According to RPBE, the Pd adatom on Pd/Si-terminated Fe2P-type Pd2Si(0001) (ideal cut, lowest-energy termination) (remark: not checked against measurements; the crystal distorts easily, so it may depend on the cell) has an effective formation energy (stoichiometric bulk reference, 300 °C) of 0.51 eV.